* a single Mg adatom on Cu(111): RPBE (remark: the same calculation in r2SCAN+rVV10 missed its lab check on barriers) hopping diffusion barrier in the easiest direction 0.021 eV
* reaction Ni(cyclo[C(CHCH3)CHCHCHCH])(EtCp)* → Ni(EtCp)* + cyclo[C(CHCH3)CHCHCHCH]* on Al-terminated Ni2Al3(10-11): rev-vdW-DF2 (remark: this method missed its lab check) activation barrier from the adsorbed reactant 0.31 eV
* subsurface H_i beneath Si/Ti-terminated Ti5Si3(0001), 2.1 H atoms/nm², most stable site up to 2.15 Å deep: RPBE on rescaled rev-vdW-DF2 geometries (remark: the same calculation in rev-vdW-DF2 missed its lab check on pure metals) absorption energy (H taken from gaseous ½ H2, negative if exothermic) -0.33 eV, energy relative to H on the surface 0.84 eV
* RuSi (ruthenium monosilicide) (Pm-3m), zinc diffusion via vacancies, on Ru's site, paired with a vacancy of Ru: optB86b-vdW on r2SCAN geometries (remark: not checked against measurements) solute-vacancy binding energy (positive if they attract) 0.18 eV
* bare a-InGaZnO4, band of the rock of CH3 bonded to Al (the lower in wavenumber of 2 such; one mode per cell) at the reacting site after the step AlMe2* → AlMe* + Me* (earlier: AlMe3 monomer dissociates at its bond to Me), 1.2 nm² cell: r2SCAN+rVV10 (remark: one small patch, and a learned potential made the glass; the product may have lower forms) share of the named motion in the band 69 %
* bare Cu2O(111) surface, Al atom (in CH3Al; bonded to C, and to 3 O of the surface) of reacted AlMe3 (split into CH3Al (on O), CH3 (on O) and CH3CuO (with CuO from the slab, with no bond to the surface)), coverage 0.81 per nm²: PBEsol ΔSCF on r2SCAN+rVV10 geometries (remark: its lab check passed, but had no case like this; another termination may be more stable; the surface is metastable, as it has a lower form; includes a rearrangement of the slab; its calibration, in a metal, may not carry over; other products may be lower) core-level Al 2p3/2 binding energy (from the vacuum level of the adsorbate-free surface, calibrated to one measured line) 78.35 eV
* silicon nitride cluster Si(NHSiH3)(OH)2-NHSiH3, first transition state of aqueous Si-N bond cleavage by HF2⁻ with NH4⁺, 3 further explicit waters, etchant at 1 mol/L, its parts already together, associative path; at this point: Si-F forms: B3LYP-D4/C-PCM Si-N distance (bond to the leaving group) 1.722 Å, magnitude of the imaginary frequency 98 cm-1, Si-F distance (forming bond) 2.293 Å, angle between the forming bond and the bond to the leaving group 82 degrees
* the reactant complex of the gas-phase protolysis MoO2(acac)2 + HN(CH3)2 → MoO2(N(CH3)2)(acac) + Hacac, singlet; Hacac: acetylacetone (enol), acac: acetylacetonate: PW6B95-D3(BJ)//ωB97X-D3(BJ) (remark: not checked against measurements) enthalpy at 298 K relative to the separated reactants -27.9 kJ/mol
* GaN (gallium mononitride), manganese dopant on a gallium site paired with an indium dopant on a gallium site (Mn(Ga)–In(Ga)), charge 0, spin 2, about Cs symmetry, nucleus: Ga with 4 N at 1.93 to 1.96 Å, 3.23 Å from the atom with the most spin, mean of 2 alike: HSE quadrupole coupling eQVzz/h of ⁶⁹Ga -6.80 MHz, field-gradient asymmetry η 0.31, net spin on the atom (in its Voronoi cell) 0.011 electrons, net s spin on the atom (in its PAW sphere) 0.004 electrons, net p spin on the atom (in its PAW sphere) 0.008 electrons, net d spin on the atom (in its PAW sphere) 0.001 electrons
* P on Si's site near the interface of nitrided SiO2 on the polar faces of 4H-SiC, 3.3 Å into the 4H-SiC from interface 1, the Si face, (0001), of 4H-SiC against nitrided SiO2: r²SCAN (remark: one site in one model; the same calculation in HSE06 missed its lab check) transition level above valence band of 4H-SiC (+1/-1) 2.57 eV
* Ru(CH2CHCHCH2)(PhEt) adsorbed on Ru(0001) precovered with 0.6 PhEt per nm², 1.59 nm² cell, PhEt: ethylbenzene: RPBE//rev-vdW-DF2 (remark: the same calculation in rev-vdW-DF2 missed its lab check on clean surfaces; a bond is so stretched that an adsorbate may be little more than its pieces) adsorption energy (negative if bound) -0.29 eV, change in adsorption energy from the clean surface (positive if weaker) 0.45 eV
* amorphous In-Ga-Zn oxide (In:Ga:Zn = 3:2:1), Zn atom (bonded to 4 O at 1.95 to 2.13 Å), defect-free, quenched sample 8: HSE06 on r2SCAN geometries (remark: such values missed their lab check; a learned potential made the glass) quadrupole coupling C_Q of ⁶⁷Zn 27.6 MHz
* amorphous oxide of Ga and Zn in the atomic ratio 5:1, Ga atom (bonded to 4 O; 2.41 Å from the defect) at interstitial H (charge +1; as a hydroxyl; nearest metals Ga at 2.4 Å, Ga at 2.5 Å, Ga at 2.9 Å, Ga at 3.1 Å and Zn at 3.3 Å): r²SCAN (remark: such values missed their lab check; a learned potential made the glass) quadrupole coupling C_Q of ⁷¹Ga -20.8 MHz, field-gradient asymmetry η 0.79
* MoP (molybdenum monophosphide) (P-6m2), freestanding 3.02-nm-thick (0001)-oriented thin film, 19 atomic layers, both faces Mo-terminated, with 5.5 O atoms/nm² adsorbed in an ordered layer on the top face, 300 K, current along [11-20]: PBEsol on rescaled r2SCAN geometries (remark: not checked against measurements) ballistic conductance per width 21.9 G₀/nm, ballistic conductance per cross-sectional area 0.566 ×10¹⁵ S/m², ratio to the bulk's ballistic conductance per area 0.902, ratio to the bulk's conductivity (at the same constant relaxation time) 0.623, ratio to the clean film's ballistic conductance (along the same crystal direction) 0.912
* 4H-carborundum, phosphorus dopant on a silicon site paired with a phosphorus dopant on a carbon site (P(Si)–P(C)), 4H polytype, charge +1, spin 1/2, on the hexagonal site of C and the quasi-cubic site of Si, about Cs symmetry, nucleus: Si with 4 C at 1.88 to 1.89 Å, 2.77 Å from the atom with the most spin, mean of 2 alike: PBEsol on HSE06 geometries (remark: this charge is never the stable one; the isotropic part lacks core polarization) isotropic ²⁹Si hyperfine coupling a -14.6 MHz, axial ²⁹Si hyperfine coupling b (A∥ = a + 2b) -1.21 MHz
* antipolar orthorhombic Pbca ZrO2 with a barium cation fraction of 6.25% and a compensating oxygen-vacancy concentration of 3.12% of O sites, clamped to the polar phase's (111) plane at 0% biaxial strain, in its own lowest orientation, one quasi-random Zr30Ba2O62 cell: GGA-PBEsol (remark: not checked against measurements) energy relative to the polar Pca21 film -18.6 meV per formula unit